ordered Ta0.5Nb0.5OBr2I (Cm) (+0.8% uniaxial strain parallel to [001]) was studied in HSEsol, where its computed band gap equals 1.7 eV. Pt3Pd5 (R-3m) (on the lattice of Pt3Ag5) was studied in HSE06, where its computed band gap equals 0.0 eV.